First-principles data

crystal  symmetry  theory  result
monoclinic C2H6N4Se2  P21/c, No. 14  HSE06+D3  mean distance from the Se site to its first shell of neighbours 1.842 Å
rhombohedral ZnPb3Se2Te2  R-3m, No. 166  GFN1-xTB (tight binding)  bulk modulus 73 GPa